Calculated properties

r²SCAN+rVV10+SOC run on tetragonal Ba2Ag4InPb3 (#115) finished: volume = 27.4 Å³ per atom
PET-OMat-S (machine-learned potential) run on Cd3S2Te (Cm), +3% biaxial strain in the (001) plane finished: volume = 30.4 Å³ per atom